crystal  space group  functional  result
Cs3RbPd2Te4  C2  SevenNet-l3i5 (machine-learned potential)  atomic volume 39 Å^3/atom
Sr2H2O2ClBr  P3m1  r2SCAN meta-GGA  lowest Γ-point phonon frequency excluding acoustic modes (imaginary reported as negative) 43.22 cm⁻¹